Task: estimate the ωB97M-V//ωB97X-D3(BJ) result for the gas-phase electron-impact dissociative ionization SiCl(NH$_{2}$)$_{3}$ + e⁻ → NH$_{2}$⁺ + SiCl(NH$_{2}$)$_{2}$ + 2e⁻ (remark: not checked against measurements).
Answer: thermochemical threshold E$_{th}$(0 K) 15.95 eV

Task: estimate the r²SCAN + T-matrix and Boltzmann transport result for an interstitial Na atom (Na$_{i}$) in Ge (q = +1, without phonon-carrier scattering) (remark: this method missed its lab check on dopants that give free carriers).
Answer: phonon thermal conductivity at 300 K and a defect density of 1 × 10¹⁷ cm⁻³ 60.4 W/m-K, κ$_{L}$ at 300 K with 1 × 10¹⁸ defects/cm³ 60.1 W/m-K, phonon contribution to the thermal conductivity at 300 K with 1 × 10¹⁹ defects per cm³ 58.1 W/m-K, κ$_{ph}$ (T = 300 K, N$_{def}$ = 1 × 10²⁰ cm⁻³) 47.0 W/m-K and phonon thermal conductivity at 300 K and a defect density of 1 × 10²¹ cm⁻³ 28.0 W/m-K

Q: What does harmonic transition-state theory on RPBE//rev-vdW-DF2 give for the reaction MoI$_{4}$* + SiH$_{3}$* → MoI$_{3}$* + SiH$_{3}$I* on the Si-terminated tetragonal MoSi$_{2}$(112) surface (remark: a lower path, on which other bonds change too, may exist; no saddle, as the path falls straight to the products; further bonds break past the saddle)?
A: The log10 of the forward rate constant in site⁻¹ s⁻¹ at 200 °C and unit coverages is 4.6, the log10 of the forward rate constant in site⁻¹ s⁻¹ at 300 °C and unit coverages is 5.7, the log10 of the forward rate constant in site⁻¹ s⁻¹ at 400 °C and unit coverages is 6.4 and the log10 k$_{b}$ (s⁻¹ per site, unit coverages) at 300 °C is -1.4.

Task: estimate the DFT (PBEsol) result for the band of the antisymmetric C-H stretch of CH3 bonded to N (the higher in wavenumber of 2 such; one mode per cell) at the reacting site after the step SiMe3(NMe2) → SiMe3* + NMe2* on pristine m-HfO$_{2}$(-111) surface (cell covering 1.3 square nanometres) (remark: not checked against measurements; the product may have lower forms; rough, from few k-points).
Answer: sum of the two in-plane components of the infrared intensity per cell 29 km/mol

Q: What does ωB97X-D3(BJ) give for gaseous Rh(EtCp)(CO)2⁺ (doublet, cation of: dicarbonyl(ethylcyclopentadienyl)rhodium)?
A: The shortest center-to-ligand Rh-C distance is 1.958 angstrom, the longest Rh–C distance from the central atom to a ligand is 2.257 angstrom, the C-Rh-C bond angle is 96 ° and the C-Rh-EtCp angle is 130 degrees.

Task: estimate the DFT (r2SCAN) result for a free-standing wire, 1.99 nm across and running along [110], of Cu in Fm-3m, #225 (69 atoms in one repeat length).
Answer: electronic density of states at the Fermi energy, N(E$_{F}$) 0.331 states/(eV atom)

Task: estimate the LAK on r²SCAN geometries result for an O atom (bonded to 1 Ga and 3 Zn; to 1 Ga and 2 Zn without the defect; 3.22 Å from the defect) at an O vacancy (charge 0; the missing O was bonded to 1 In, 2 Ga and 1 Zn; nearest metals Zn at 1.7 Å, Ga at 1.8 Å, Ga at 1.9 Å, In at 2.5 Å and Zn at 3.7 Å) in InGaZnO$_{4}$ in a low-density amorphous state at 5.24 g/cm³ (remark: such values missed their lab check; a learned potential made the glass; the sign means little, as η is near 1).
Answer: C_Q(¹⁷O) -1.42 MHz

Task: estimate the PBE0-D3(BJ)//ωB97X-D3(BJ) result for the gas-phase dissociative electron attachment e⁻ + NbOCl3 → NbCl3⁻ + O (remark: not checked against measurements).
Answer: thermochemical threshold E$_{th}$(0 K) 5.18 eV

Task: estimate the scalar-relativistic r²SCAN result for a pair of neutral In and Sn atoms in vacuum (most stable electronic state found, plus sign indicates excess positive charge on the Sn side).
Answer: dipole moment μ at an interatomic distance of 0.8 Å 0.78 D, dipole moment μ at an interatomic distance of 0.9 Å -4.17 D, dipole moment μ at an interatomic distance of 1 Å 0.24 D, dipole moment μ at an interatomic distance of 1.1 Å -0.01 D, dipole moment μ at an interatomic distance of 1.2 Å 0.16 D and dipole moment μ at an interatomic distance of 1.3 Å -0.03 D

Task: estimate the r²SCAN on r²SCAN+rVV10 geometries result for one Ne atom in a-SiN:H with 20 at.% H (Si$_{44}$N$_{62}$H$_{26}$ model) (at the minimum-energy site of one simulation cell, centre 2.94 Å from the closest atom of the guest-free glass, closest contact Ne···H = 2.94 Å) (remark: not checked against measurements; the glass is a bond-switching model).
Answer: dissolution energy (referenced to the free gas, negative if favorable) -0.05 eV

Task: estimate the DFT (PBEsol) result for sphalerite-structure Al$_{0.67}$Sc$_{0.33}$N:La (8.33 at.% of cations) (cell and ions relaxed to zero stress, single Al$_{28}$Sc$_{16}$La$_{4}$N$_{48}$ SQS cell) (remark: not checked against measurements).
Answer: unit-cell edge length a 4.622 angstrom

Q: What does rev-vdW-DF2//r²SCAN+rVV10 give for the reaction C3H8(g) → CH(CH3)2* + H* (dissociative adsorption; CH(CH3)2 goes to the Si atom and H to the C atom) at an atom of a step's edge and the lower terrace's nearest (bare Si and bare C) on 4H-SiC(000-1) with single-bilayer steps and hydrogen passivation everywhere but the reaction site (cell cross-section 2.62 nm² parallel to the surface) (remark: r2SCAN+rVV10 missed its lab check on barriers)?
A: The activation barrier relative to the adsorbed state is 0.54 eV, the ΔE‡ measured from the infinitely separated reactants is 0.21 eV, the barrier for the reverse reaction is 2.75 eV and the energetic span δE, max(E$_{j}$ − E$_{i}$) with state j after state i is 0.54 eV.

Task: estimate the TASK result for an O vacancy near the interface of Al2O3 on Al0.25Ga0.75N(0001) (2.7 Å into the amorphous Al2O3 from interface 1, the Ga face, (0001), of Al0.25Ga0.75N against Al2O3, at a site bonded to 4 Al) (remark: one site in one model; a metastable level in HSE06; includes a wider rearrangement of the stack; the same calculation in HSE06 missed its lab check).
Answer: ε(+1/0) − E$_{VBM}$, Al$_{0.25}$Ga$_{0.75}$N 2.62 eV

Q: What does PBE0-D3(BJ)/SMD//B3LYP-D4 give for Zr–O bond cleavage in Zr(OH)$_{3}$-OZr(OH)$_{3}$ (a cluster model of ZrO$_{2}$) by H$_{2}$PO$_{4}$⁻ in aqueous solution (3 additional explicit waters, etchant concentration 1 mol/L, via initial coordination of the entering group to the metal) (remark: this method missed its lab check; the metal has fewer neighbors than in many solids, so may react far more easily than its film; the metal may hold too few waters; ωB97M-V's barriers on metals are below measured ones; forms with a further bridge, which can be much lower, were left out)?
A: The Gibbs free energy barrier at 25 °C (largest rise from the reactants or any preceding minimum) is 43.9 kJ/mol and the log10(k$_{Eyring}$/s⁻¹) per bond at 25 °C with 1 mol/L etchant is 5.1.

Q: What does r²SCAN+rVV10 give for AlN (wurtzite), Zn content 4.17% and Ge content 4.17% of cation sites (single-domain, fully relaxed Al$_{44}$Zn$_{2}$Ge$_{2}$N$_{48}$ supercell, one special quasi-random structure) (remark: not checked against measurements)?
A: The C11 is 399 GPa, the C12 is 139 GPa, the C13 is 106 GPa, the C33 is 385 GPa and the C44 is 118 GPa.

Q: What does ωB97M-V/SMD//B3LYP-D4 with no outer waters give for the aqueous conversion of [Ce(OH)(H2O)7]²⁺ (dodecahedral, doublet) to [Ce(OH)(H2O)5]²⁺ (octahedral, doublet) (stoichiometry completed with H₂O(l)) (remark: not checked against measurements)?
A: The ΔG⦵ at 25 °C is 9.3 kJ/mol.

Q: What does detailed balance with unit sticking on r²SCAN+rVV10//rev-vdW-DF2 give for SiCl$_{3}$N(CH$_{3}$)$_{2}$(ads) on TiSi(210) (Si-term., b < c < a) (remark: the same calculation in rev-vdW-DF2 missed its lab check on binding energies)?
A: The log10 of the desorption rate constant in s⁻¹ at 200 °C is 8.4, the log10 of the desorption rate constant in s⁻¹ at 300 °C is 9.9 and the log10 of the desorption rate constant in s⁻¹ at 400 °C is 11.0.

Q: What does optB88-vdW//rev-vdW-DF2 give for the reaction Ru(C2H5)Cp(CO)2* + O* → Ru(CH3CH)Cp(CO)2* + OH* on Ru(10-15) (remark: this method puts whole depositions too far uphill)?
A: The ΔE$_{rxn}$ (species adsorbed separately) is -0.09 eV.

Q: What does transition-state theory on optB88-vdW//r²SCAN+rVV10 give for the reaction [C4H9S]* + HfCl4 → Cl* + [C4H9S]HfCl3 at a full inhibitor layer of butanethiol (bound by BuSH + OH* → C4H9S* + H2O; 5.6 per nm²) on Cu$_{2}$O(100) with 5.6 bridging OH/nm² (model of native copper oxide) (cell footprint 1.43 nm², gas pressure set to 10 Pa) (remark: not checked against measurements; from a constrained structure, not a true saddle; with estimated vibrations)?
A: The E$_{a}$(from adsorbed state, 250 °C) in the Arrhenius rate law is 4.06 eV, the log10[k(250 °C)/s⁻¹] for the adsorbed precursor state reacting is -26.6 and the log10 of the reaction probability per surface collision at 250 °C is -39.9.

Task: estimate the HSE06 (relaxed in HSE06) result for F on O's site in amorphous In-Ga-Zn oxide (In:Ga:Zn = 10:1:1) (at an O site originally bonded to In at 2.01 Å, In at 2.12 Å, In at 2.14 Å) (remark: a learned potential made the glass; not checked against measurements; one site in one model).
Answer: trap depth E$_{c}$ − E$_{t}$ (−/+) -0.80 eV

Q: What does r²SCAN+rVV10 give for the reaction SiH4(g) → SiH3* + H* (dissociative adsorption; SiH3 goes to the N atom and H to the Ga atom) at two bonded surface atoms (bare Ga and bare N) on clean GaN(10-10) surface (cell cross-section 1.32 nm² parallel to the surface)?
A: The ZPE(TS) − ZPE(adsorbed state) is 0.01 eV, the ZPE correction to the apparent activation barrier, measured from the separated reactants is 0.06 eV, the zero-point correction to E$_{ads}$ before reaction is 0.05 eV and the zero-point energy correction to the reaction energy from the separated reactants to the product is 0.07 eV.

Task: estimate the PBE0-D3(BJ)//ωB97X-D3(BJ) result for the gas-phase PtCl₂(CO)₂···Al(CH₃)₃ adduct formed prior to ligand exchange to Pt(CH₃)Cl(CO)₂ and Al(CH₃)₂Cl (multiplicity: singlet) (remark: not checked against measurements).
Answer: ΔH(298 K) relative to separated reactants -44.4 kJ/mol

Task: estimate the LAK on r²SCAN geometries result for a Ga atom (bonded to 4 O; 3.66 Å from the defect) at an O vacancy holding two H (charge +2; as one H on metal and a hydroxyl; the missing O was bonded to 2 In, 1 Ga and 1 Zn; nearest metals In at 1.6 Å, Ga at 2.4 Å, In at 2.5 Å, Zn at 2.8 Å and In at 3.7 Å) in amorphous In-Ga-Zn oxide (In:Ga:Zn = 4:1:1) (remark: such values missed their lab check; a learned potential made the glass; the sign means little, as η is near 1).
Answer: ⁷¹Ga C_Q 10.7 MHz

Q: What does rev-vdW-DF2 give for an ordered monolayer of the alcohol C18H38O (R-OH → RO* + ½ H2, R = octadecyl) on bare Mo(110) (3.58 molecules per nm², 1 per cell) (remark: not checked against measurements)?
A: The ΔE$_{rxn}$ per molecule (vs uncoated surface + gas, negative if favourable) is -3.20 eV, the SAM formation energy per area vs the unfunctionalized surface and gas-phase precursor (favorable when negative) is -11.5 eV/nm² and the Φ$_{bare}$ is 4.86 eV.

Q: What does PBE0-D3(BJ)//ωB97X-D3(BJ) give for the gas-phase dissociative ionization e⁻ + Co(OMe) → Co⁺ + OCH3 + 2 e⁻ (remark: not checked against measurements; a ground state's spin is unsure)?
A: The thermochemical threshold E$_{th}$(0 K) is 10.41 eV.

Task: estimate the RPBE result for substitutional Zr on the Ti site (Zr$_{Ti}$) in C54 TiSi$_{2}$ (remark: not checked against measurements).
Answer: relaxation volume ΔV$_{rel}$ 8.0 Å3, slope of the defect formation energy versus biaxial strain in the (001) plane (tensile positive) -107 meV/% and formation energy change per unit tensile strain under [100] uniaxial stress -53 meV/%

Task: estimate the RPBE result for B substituting for Si at the coincidence interface of tetragonal MoSi2(110) with Ta-terminated WC-type TaN(0001) (one solute atom per 0.71 nm², matched at 4:9 surface cells, rotated by 0.1°, TaN strained by 2.8% and 2.5%) (remark: the same calculation in r2SCAN missed its lab check; an idealized interface, with no sites tried inside the TaN; the conductor would break within itself first).
Answer: free-surface minus interface segregation energy per solute atom (Rice-Wang, negative = embrittling), with the solute on the MoSi$_{2}$ fracture surface 0.80 eV

Q: What does PBE0-D3(BJ)/SMD//B3LYP-D4 with 12 explicit outer waters give for [Co(H$_{2}$O)$_{6}$]³⁺(aq) + Cl⁻(aq) ⇌ [CoCl(H$_{2}$O)$_{5}$]²⁺(aq) + H$_{2}$O (remark: the same calculation in ωB97M-V/SMD missed its lab check; the method's mean absolute error on like measurements is 2.2 log units)?
A: The log10 of the complex formation constant at 25 °C is 1.0.

Task: estimate the r²SCAN-D4//ωB97X-D3(BJ) result for the initial complex of MoF$_{6}$ with AlH(CH$_{3}$)$_{2}$ on the gas-phase ligand-exchange pathway to MoHF$_{5}$ + Al(CH$_{3}$)$_{2}$F (singlet spin state) (remark: not checked against measurements).
Answer: ΔH(298 K) relative to separated reactants -27.6 kJ/mol

Task: estimate the harmonic transition-state theory on rev-vdW-DF2 result for the reaction Ir(MeCp)(cod)* → Ir(cyclo[CCH2CH2CHCHCH2CH2CH])(MeCp)* + H* on Ir(211) (cod: 1,5-cyclooctadiene) (remark: this method missed its lab check on barriers).
Answer: log10 k$_{fwd}$ (s⁻¹) at 200 °C 10.7, log10 k$_{fwd}$ (s⁻¹) at 300 °C 11.1, log10 k$_{fwd}$ (s⁻¹) at 400 °C 11.4, log10 k$_{b}$ (s⁻¹ per site, unit coverages) at 300 °C -3.1 and base-10 logarithm of the reactive sticking coefficient at 300 °C 0.0

Q: What does rev-vdW-DF2 give for the band of the antisymmetric Si-O stretch of O bonded to two Si (one mode per cell) at the reacting site after the step O-H* + SiMe3(NMe2) → O-SiMe3* + HNMe2 on Si(100)-(2×1) with 0.5 ML OH and 0.5 ML H (one of each on every dimer, OH all on one side of the row) (cell covering 1.2 square nanometres) (remark: the product may have lower forms)?
A: The mean bond distance of the stretching bonds is 1.666 angstrom.

Task: estimate the r²SCAN ΔSCF on HSE06 geometries result for an Al atom (bonded to 4 O at 1.77 to 1.96 Å and 1 F at 1.78 Å; bonded to the added F; 3.3 Å into the amorphous Al2O3 from the interface) at an O vacancy with added 2 F (charge 0; 5.6 Å into the amorphous Al2O3 from the interface) in a stack of non-crystalline Al$_{2}$O$_{3}$ layer over a non-crystalline InGaZnO$_{4}$ underlayer (remark: atoms' shifts narrowly missed their lab check; one small model of the interface; the frozen core made Al's shifts 12% off in test molecules).
Answer: Al 2p CLS vs. the same atom with the defect absent 0.49 eV